diamond cubic elemental silicon [Fd-3m, cubic], molybdenum at a substitutional site, lowest-energy configuration for each charge state
functional: hybrid DFT (HSE06)
remark: a charge isn't stable at this strain
E_f(ε) − E_f(0) for charge state q = -1 with E_F at the VBM, biaxial strain ε = -2% in the (001) plane, most favorable orientation: -106 meV
E_f(ε) − E_f(0) for charge state q = -1 with E_F at the VBM, biaxial strain ε = +2% in the (001) plane, most favorable orientation: -295 meV
change in defect formation energy at +1% strain under uniaxial stress along [110] for charge state -1, most favorable orientation, Fermi level at the VBM: -66 meV

gas-phase dissociation SiMe2(NEtMe) → SiMe2 + NEtMe
functional: r2SCAN-D4//ωB97X-D3(BJ)
remark: not checked against measurements
ΔE_diss(0 K): 2.94 eV

HfB12 [Fm-3m], r2SCAN structure
functional: LAK + Boltzmann transport with a constant mean free path
remark: not checked against measurements
transverse ordinary magnetoresistance Δρ/ρ_0 (three-axis mean, B × mean free path = 100 T·nm): 0.27 %
transverse ordinary magnetoresistance Δρ/ρ_0 (three-axis mean, B × mean free path = 1000 T·nm): 12 %
longitudinal orbital MR (three-axis average, field × mean free path = 100 T nm): 0.13 %
longitudinal orbital MR (three-axis average, field × mean free path = 1000 T nm): 5.4 %

monoclinic HfO2(010) between Mo(110) electrodes, Hf atom (bonded to 5 O at 1.98 to 2.40 Å; 2.5 Å into the monoclinic HfO2(010) from the electrode's outer plane) in a stack
functional: LAK ΔSCF on r2SCAN geometries
remark: atoms' shifts narrowly missed their lab check; one small model of the interface; a final state screened by an electron from the metal, up to 1 eV under the poorly screened one; the oxide's binding energies are probably too high
Fermi-referenced Hf 4f binding energy of the solid minus the vacuum-referenced value for HfF4 gas: -8.91 eV

a-TiO2 slab with 4.1 surface OH per nm², reaction O-H* + MoO2Cl2 → O-MoO2Cl* + HCl at a full inhibitor layer of 3-hexyne (bound by hexyne + H* → C6H11*; 2.7 per nm²), 1.46 nm² supercell
functional: r2SCAN+rVV10
remark: an unconfirmed saddle; one patch of a glass that a learned potential made
q_B(reacting H, TS) from Bader charge analysis: 0.46 e
q_B(reacting Mo, TS) from Bader charge analysis: 2.60 e
q_B(reacting Cl, TS) from Bader charge analysis: -0.51 e

gas-phase dissociative ionization e⁻ + SbH2(OMe) → SbH2 + OCH3⁺ (rearranged) + 2 e⁻
functional: ωB97M-V//ωB97X-D3(BJ)
remark: not checked against measurements
0 K thermochemical limit for the reaction: 9.83 eV

W at the Σ7 (0001) twist grain boundary in hcp Ru, substituting for Ru, 2.26 solute atoms per nm²
functional: DFT (r2SCAN)
shortest W–Ru interatomic distance: 2.64 angstrom
net Bader charge of the W solute atom: 0.85 e
expansion normal to the boundary relative to the clean boundary: 0.03 angstrom

benzaldehyde adsorbed on diamond(100)-(2×1), with one H on each dimer atom, coverage 0.99 per nm², intact
functional: r2SCAN+rVV10
Bader net charge on the adsorbed molecule or its fragments: -0.01 e
vacuum-level change caused by the adsorbate: -0.10 eV

clean silver (111) surface, ordered monolayer of the thiol C6H6S (R-SH → RS* + ½ H2, R = phenyl), 2-molecule cell, 4.63 molecules/nm²
functional: rev-vdW-DF2
remark: without the metal adatoms that real thiolates bind
average number of bonds to the surface: 3 per molecule
average S–Ag bond length (molecule–surface): 2.60 angstrom

thermal ALD of Al3Ta on Al-terminated Al3Ta(110) from TaBr5, then Al(CH3)2Cl, then H2, doses: 10 Pa for 2 s then 100 Pa for 10 s then 100 Pa for 10 s, with 5 s purges
functional: a mean-field microkinetic model on RPBE//rev-vdW-DF2 (worse than guessing on published processes)
remark: this model missed its lab check; saturation is unsure, as dense layers rebuild the surface; the cycles deposit an excess of the co-reactant's metal, off the film's composition, with solid C favoured; the amount may depend on the film's assumed reach; the co-reactant alone keeps depositing its own metal
net number of Al atoms deposited per unit area per cycle at 400 °C: 110 atoms/nm²
net number of Ta atoms deposited per unit area per cycle at 400 °C: 16 atoms/nm²

gas-phase reaction TiMe4 + H2S → TiMe3(SH) + CH4
functional: ωB97M(2)//PBE0-D3(BJ)
remark: not checked against measurements
reaction enthalpy at 298 K: -140.2 kJ/mol

clean α-Al2O3(0001), reaction AlCl3(CO)* + CO(g) → AlCl3(CO)2* at a top Al atom (originally bonded to 3 O), 1.37 nm² surface cell
functional: rev-vdW-DF2//r2SCAN+rVV10
remark: not checked against measurements; a state may be metastable; the last uptake includes an O atom's return to its site
energy change on ligand uptake: 0.14 eV

Ge(100)-(2×1) with H-Ge-Ge-H surface dimers, reaction Ge-H* + MoO2Cl2 → Ge-MoO2Cl* + HCl (ligand exchange on a hydrogen-ended surface), 1.28 nm² surface cell
functional: RPBE//r2SCAN+rVV10
remark: not checked against measurements
binding energy before reaction (negative if bound): 0.39 eV
ΔE_rxn from the separated reactants to the separated products: 0.84 eV
reaction energy excluding product desorption (separated reactants to adsorbed products): 1.03 eV
energy required to desorb the gaseous product: -0.19 eV

wurtzite InN [P63mc], O on N's site, charge +1, no free-carrier scattering, averaged over directions
functional: r2SCAN + T-matrix and Boltzmann transport
remark: this method missed its lab check on dopants that give free carriers; the defect's scattering is probably a little low
lattice contribution to the thermal conductivity at room temperature with 1 × 10¹⁷ defects per cm³: 118 W/m·K
lattice thermal conductivity at room temperature for a defect concentration of 1 × 10¹⁸ cm⁻³: 117 W/m·K
phononic thermal conductivity at room temperature with 1 × 10¹⁹ defects per cubic centimetre: 115 W/m·K
k_ph (300 K, defect conc. 1e20 cm⁻³): 97.7 W/m·K
300 K lattice thermal conductivity at a defect density of 1E21 cm-3: 53.5 W/m·K

Al2SiO5 in the amorphous state, reaction Al-O + HF → Al-F + H-O of one molecule with one Al-O bond, one 1.72 Å bond chosen for a low-energy saddle point, first coordination shell 4 O around the attacked Al and 1 Si + 1 Al around the leaving O, whose bond angle is 121°
functional: r2SCAN on r2SCAN+rVV10 geometries
remark: barely checked against measurements; a learned potential made the glass; probably about 0.2 eV too low, to judge by coupled cluster on molecules; the search is unsure in glasses with a metal; next to no barrier is left with zero-point energy; the attacked bond doesn't fully break
activation energy relative to the molecule's lowest-energy state next to the bond: 0.02 eV

isolated slab with 6 metal-atom layers built from bulk ferroelectric Pca21 ZrO2 in the (001) orientation, polar axis along c, F⁻ added to the positive face and F substituted for O on the negative face, 2 of each per 27 Å² cell, face polarity as cut
functional: one-shot HSE06 on r2SCAN+rVV10 orbitals and geometries
remark: not checked against measurements; the film left that phase as it relaxed, and what it became depends on the search; rough, as the bare film leaves this phase
energy change relative to the clean slab per surface charge pair added, with HF uptake and H2O release (negative if favourable): -2.931 eV

clean copper (100) surface, ordered monolayer of the carboxylic acid C3H6O2 (R-COOH → RCOO* + ½ H2, R = ethyl)
functional: r2SCAN+rVV10 on rev-vdW-DF2 geometries
remark: not checked against measurements; a small difference, which magnifies errors
grafting energy per additional molecule between grafting densities of 3.94 and 4.51 nm⁻² (negative = favourable): -1.4 eV
grafting energy per additional molecule between grafting densities of 4.51 and 5.26 nm⁻² (negative = favourable): -1.5 eV

monoclinic hafnium(IV) oxide [P21/c, monoclinic], ruthenium dopant on a hafnium site, charge -3, spin 1/2, about C1 symmetry, nucleus: O with 3 Hf at 2.04 to 2.13 Å, 3.14 Å from the atom with the most spin
functional: PBEsol on HSE06 geometries
remark: this charge is never the stable one; the sign means little, as η is near 1
nuclear quadrupole coupling constant of ¹⁷O: 0.67 MHz

TiN(111), with a full layer of O in the places of the next N, and H on one O in three, 3-hexyne adsorbed, 0.93 nm² cell, gas at 10 Pa
functional: transition-state theory on r2SCAN+rVV10
remark: not checked against measurements
lg θ_eq for molecular adsorption at 250 °C, with no reactions considered: -5.5

the aqueous cleavage of the Ga-P bond of Ga(OH)2(H2O)-PH2 (a cluster model of GaP) by OH⁻, 2 further explicit waters, etchant at 1 mol/L, hydrolysis
functional: ωB97M-V/SMD//B3LYP-D4
remark: this method missed its lab check; the metal has fewer neighbors than in many solids, so may react far more easily than its film; the metal may hold too few waters; ωB97M-V's barriers on metals are below measured ones
maximum Gibbs energy rise from the reactants or any minimum to a later transition state at 25 °C: 94.2 kJ/mol
log10 of the per-bond transition state theory rate in s⁻¹ at 25 °C in 1 M etchant: -3.7

BCl3 adsorbed on bare Si0.5Ge0.5(100), with buckled dimers (p(2×2)), coverage 0.82 per nm², reacted: split into BCl2 (on Ge) and Cl (on Si), 1 B-Cl bond opened
functional: ωB97M-V//r2SCAN+rVV10
remark: the same calculation in r2SCAN+rVV10 missed its lab check; one random arrangement of the alloy; other products may be lower
reactive adsorption energy E_ads vs. gas-phase adsorbate (more negative = stronger binding): -2.13 eV

surface reaction CH2NH2(a) → CH2(a) + NH2(a) over Si-terminated PtSi(011) (axes b < a < c)
functional: rev-vdW-DF2
C–N distance in the transition state, breaking bond: 2.19 angstrom
TS imaginary mode frequency with a frozen slab (absolute value): 380 cm^-1
net Bader charge on the adsorbate in the activated complex: -1.07 e
ΔE_ZPE‡ for the forward reaction: -0.14 eV

In-Ga-Zn oxide (amorphous, 2:2:1 metal atomic ratio), O atom (bonded to 2 In and 2 Ga; 3.15 Å from the defect) at interstitial H (charge -1; as H on metal; nearest metals Zn at 1.6 Å, In at 1.9 Å, In at 3.0 Å, Zn at 3.3 Å and Zn at 3.3 Å)
functional: LAK on r2SCAN geometries
remark: such values missed their lab check; a learned potential made the glass; usually not the lowest form at this charge; includes a lasting rearrangement of the glass
C_Q (e²qQ/h) of ¹⁷O: -1.82 MHz

HfSiO4 in the amorphous state, reaction Si-O + H2 → Si-H + H-O of one molecule with one Si-O bond, single typical site: bond length 1.62 Å, Si under attack with 4 O neighbors, departing O with 2 Si neighbors and a bond angle of 133°
functional: rev-vdW-DF2 on r2SCAN+rVV10 geometries
remark: not checked against measurements; a learned potential made the glass; the search is unsure in glasses with a metal
energy of the molecular precursor state relative to the gas-phase molecule plus the empty glass: -0.08 eV

In-Ga-Zn oxide (amorphous, 3:1:2 metal atomic ratio), O atom (neighbours Zn at 1.93 Å (which has 3 O), In at 2.03 Å (5 O), In at 2.06 Å (5 O); 2.8 Å from the defect) at interstitial H (charge -1; as H on metal; nearest metals Zn at 1.6 Å, Zn at 1.7 Å, Ga at 3.1 Å, In at 3.3 Å and In at 3.3 Å)
functional: DFT (r2SCAN)
remark: such values missed their lab check; a learned potential made the glass; usually not the lowest form at this charge
C_Q (e²qQ/h) of ¹⁷O: 4.76 MHz
η_Q: 0.60

In-Ga-Zn oxide (amorphous, 2:1:1 metal atomic ratio), In atom (neighbours O at 2.05, 2.12, 2.19 and 2.24 Å; H at 1.89 and 1.94 Å; nearest metal Zn at 2.96 Å; 1.83 Å from the defect) at an O vacancy holding two H (charge +1; as two H on metals; the missing O was bonded to 1 In, 1 Ga and 2 Zn; nearest metals In at 1.8 Å, Zn at 2.2 Å, Zn at 2.2 Å, Ga at 2.3 Å and Zn at 3.5 Å)
functional: LAK on r2SCAN geometries
remark: a learned potential made the glass; the structure isn't a minimum in HSE06; this form is never the stable one in HSE06
atomic s spin population ρ_s in the PAW sphere: -0.013 electrons
n_p↑ − n_p↓ within the atomic PAW sphere: -0.009 electrons
n_d↑ − n_d↓ in the atom's PAW sphere: 0.023 electrons

gas-phase reaction Si(CH3)2(N(CH3)2)2 + Si(NH2)4 → Si(CH3)2(N(CH3)2)(NHSi(NH2)3) + HN(CH3)2, second reactant: a molecular model of an amino group; surface modeled: silicon nitride
functional: PBE0-D3(BJ)//ωB97X-D3(BJ)
remark: not checked against measurements
enthalpy of reaction at 298 K: -17.0 kJ/mol

N on O's site in amorphous In-Zn oxide (In:Zn = 5:1), at an O site originally bonded to Zn at 2.07 Å, In at 2.16 Å, In at 2.19 Å, In at 2.33 Å, Fermi level at the conduction band minimum, against ½N2 and ½O2
functional: DD-PBE0
remark: a learned potential made the glass; not checked against measurements, and a related check on crystals missed; one site in one model
formation energy of the defect in the -1 charge state: 3.89 eV

reaction SiH3F + H2O2 → H2O + SiH2F(OH) in aqueous solution, solutes in molecular (undissociated) form, 1 M in pure water, implicit solvation only
functional: r2SCAN-D4/SMD//B3LYP-D4
remark: checked against only a few measurements
reaction free energy at 25 °C: -440.3 kJ/mol

amorphous In-Ga-Zn oxide (In:Ga:Zn = 1:1:4), O atom (neighbours Zn at 1.90 Å (which has 3 O), Zn at 1.97 Å (4 O), Zn at 1.98 Å (4 O), Zn at 2.25 Å (5 O); 2.46 Å from the defect) at interstitial H (charge 0; as H on metal; nearest metals Zn at 1.7 Å, In at 2.0 Å, Zn at 2.7 Å, In at 2.8 Å and Zn at 3.2 Å)
functional: LAK on r2SCAN geometries
remark: a learned potential made the glass; the structure isn't a minimum in HSE06; this form is never the stable one in HSE06
atomic s spin population ρ_s in the PAW sphere: 0.003 electrons
n_p↑ − n_p↓ within the atomic PAW sphere: 0.110 electrons

an adlayer of CN on Si-terminated IrSi(011) (axes b < a < c), 1.57 nm² cell
functional: r2SCAN+rVV10//rev-vdW-DF2
remark: not checked against measurements; the surface itself rearranges; at best metastable in rev-vdW-DF2
average formation energy per adsorbate at a coverage of 12.7 nm⁻², relative to gas-phase CH4, NH3 and H2: 3.55 eV

the gas-phase dissociative electron attachment e⁻ + AlH2(SiH3) → AlH2⁻ + SiH3
functional: B2GP-PLYP-D3(BJ)//ωB97X-D3(BJ)
remark: not checked against measurements
0 K thermochemical limit for the reaction: 1.99 eV